Computed values

Calculations on ordered Zr$_{0.5}$Ti$_{0.5}$Ge$_{0.5}$Si$_{1.5}$ (space group C2) with HISS yield an atomic volume of 15.4 Å^3/atom.